Computed values

Crystal & System & Functional & Remark & ε(+4/+3) − E$_{VBM}$, a-InGaZn$_4$O$_7$ [eV] \\
\hline
defect complex of C_O and H near the interface of amorphous Al$_2$O$_3$ on amorphous InGaZn$_4$O$_7$ & 6.6 Å into the a-InGaZn$_4$O$_7$ from interface 1 & HSE & one site in one model; a metastable level; includes a wider rearrangement of the stack; this method missed its lab check & 1.19 \\